[LAK] Ga-Mg-Bi compound Ga₂Mg₃Bi₃ (Fmmm, no. 69) (remark: doubtful: it includes the strain energy of another functional's geometry): mixing energy relative to GaBi₃ and GaMg₃ in the Pm-3m structure = 10.14 meV/atom